ZnY3 (Immm); r2SCAN meta-GGA; nearest neighbours (Y–Zn): 3.02 Å